First-principles data

MgIrZn2O6 in R3 by DFT-LDA → density of states within about 0.4 eV of the Fermi level 0.537 states/eV per atom
Co2CuAl3 in P4/mmm, substitutional Cd impurity at the Cu site (Cd_Cu), 1 in 4 by DFT (PBEsol) → density of states within about 0.4 eV of the Fermi level 0.450 states/eV per atom